First-principles data

PBEsol predicts that a two-dimensional structure of tantalum niobium sulfide TaNb3S8 (remark: doubtful: the cell and its end members may not have kept one structure) has an alloy formation energy referenced to the corresponding TaS2 and NbS2 sheets of -2.329 meV/atom.